[DFT-r2SCAN] ZrNi2P2 [P-3m1]: CIE 1976 lightness = 72, CIELAB a* (+ red, − green) = 2, b* value = 1, colour coordinate C* (CIELAB) = 2
[DFT-r2SCAN] Mg2Pd2Pt3 [C2/m]: imaginary part of the interband dielectric function at 0.5 eV = 79, imaginary part of the interband dielectric function at 0.75 eV = 57, imaginary part of the interband dielectric function at 1 eV = 48, imaginary part of the interband dielectric function at 1.25 eV = 42, imaginary part of the interband dielectric function at 1.5 eV = 36, imaginary part of the interband dielectric function at 2 eV = 23